{"formula": "Cu substituting for Ru at the Σ7 (321)[-111] symmetric tilt grain boundary in CsCl-type RuAl", "case": "one solute atom per 1.00 nm²", "xc": "DFT (PBEsol)", "remark": "not checked against measurements", "E_seg at the most stable segregation site, relative to a substitutional site in bulk RuAl (negative if bound) [eV]": -0.62}